Q: What does PW91 give for CoNiGeSi (100) (P2₁) (4.5 Å film) (remark: doubtful: it includes the strain energy of another functional's geometry)?
A: The surface energy per unit area is 0.82 J m⁻².

Task: estimate the PET-MAD-S 1.6 (machine-learned potential) result for the (11-20) surface of AgAl (P-6m2) (5.8 Å film).
Answer: surface energy per unit area 0.99 J m⁻²

Task: estimate the PET-OMat-S+D3(BJ) (machine-learned potential) result for KH (001) (Fm-3m) (16.8 Å film).
Answer: surface energy per unit area 0.22 J m⁻²

Task: estimate the SevenNet-0 (machine-learned potential) result for the (10-10) surface of Cu2Al3 (P-3m1) (10.8 Å film).
Answer: surface energy per unit area 1.12 J m⁻²